## In substituting for Ga in free-standing monolayer GaS
HSE06 results
charge state with the lowest formation energy at midgap E_F: 0.00 e
sole thermodynamically stable charge: 0.00 e